Computed values

Compound; Functional; Remark; d_min(Hf–N), adsorbate Hf to surface N [Å]; Shortest Hf_ads–Hf_surf distance [Å]; d_min(N–Hf), adsorbate N to surface Hf [Å]; Hafnium–bromine bond length in the adsorbate [Å]; Bromine–hydrogen bond length in the adsorbate [Å]; Hafnium–nitrogen bond length in the adsorbate [Å]
Hf(HBr)(NH) adsorbed on Hf/N-terminated HfN(100); rev-vdW-DF2; "the program warned about an electronic state; a pose with a barely broken bond is lower; some starts fell apart, so it may be short-lived"; 2.10; 3.06; 2.11; 2.65; 1.66; 1.97